Q: What does r²SCAN give for Nb2Ta3TiC3 (space group Cm)?
A: The lattice constant a is 11.11 Å, the lattice constant b is 3.124 Å and the lattice constant c is 7.403 Å.

Q: What does r²SCAN give for a substitutional bromine impurity at the iodine site (Br_I) in gamma-CuI (space group F-43m) (1/16 substitution)?
A: The lattice constant a is 5.998 Å, the mean distance from the doped site to its 4 nearest neighbours is 2.510 Å and the change in volume per atom is -1.004 %.

Task: estimate the GGA-PBEsol result for TmMg3 (space group Pm-3m).
Answer: lattice constant a 4.669 Å, density 3.946 g/cm³, mean distance to the nearest neighbour 3.302 Å and shortest distance between two atoms 3.302 Å

Task: estimate the PBE+D3(BJ) result for ZrHfSe2Te2 (space group P2/m).
Answer: lattice constant a 6.409 Å, lattice constant b 3.791 Å, lattice constant c 6.580 Å, density 7.098 g/cm³, mean distance to the nearest neighbour 2.741 Å and β of the conventional cell 92.39 °

Q: What does PBE+D3(BJ) give for In substituting for Mo in WMoS2Se2 (space group P3m1) (1 in 4)?
A: The lattice constant a is 3.273 Å, the lattice constant c is 12.36 Å, the mean distance from the doped site to its 6 nearest neighbours is 2.614 Å and the change in volume per atom is 3.169 %.

Task: estimate the GGA-PBEsol result for Cd4S2SeTe (space group P3m1).
Answer: lattice constant a 4.266 Å and lattice constant c 14.02 Å

Task: estimate the GGA-PBEsol result for SnGe3 (space group P3m1).
Answer: lattice constant a 4.152 Å and lattice constant c 6.877 Å

Q: What does rev-vdW-DF2 give for a substitutional sulfur impurity at the nitrogen site (S_N) (site 4 of 4) in SbBN2 (space group P3m1) (1/16 substitution)?
A: The lattice constant a is 2.923 Å, the mean distance from the doped site to its 3 nearest neighbours is 1.989 Å and the change in volume per atom is 0.085 %.

Task: estimate the GGA-PBE result for a substitutional germanium impurity at the aluminum site (Ge_Al) in AlMg (space group R-3m) (1/16 substitution).
Answer: lattice constant a 3.064 Å, lattice constant c 14.42 Å, mean distance from the doped site to its 12 nearest neighbours 3.037 Å and change in volume per atom 0.080 %

Q: What does GGA-PBE give for β-Si3N4?
A: The lattice constant a is 7.664 Å and the lattice constant c is 2.926 Å.
When Si3N4 (P63/m) is measured, a = 7.608, c = 2.91 Å (β).

Q: What does GGA-PBE give for In substituting for Mg (site 2 of 3) in LiMg6GaO8 (space group P4/mmm) (1 in 12)?
A: The lattice constant a is 4.300 Å, the lattice constant c is 8.625 Å, the mean distance from the doped site to its 6 nearest neighbours is 2.202 Å and the change in volume per atom is 4.829 %.

Task: estimate the GGA-PBEsol result for ZnHg4CdSe6 (space group Cm).
Answer: lattice constant a 7.394 Å, lattice constant b 12.80 Å, lattice constant c 7.399 Å and β of the conventional cell 109.4 °